Computed values

Q: What does PBE0@PBE give for a nanosheet of ordered AlTe0.5Se0.5 (remark: doubtful)?
A: The electron affinity is 3.0 eV.

Task: estimate the GGA-PBEsol result for SbPO4(010) surface (P2_1/m, no. 11) (14.6 Å thick).
Answer: electron affinity 3.2 eV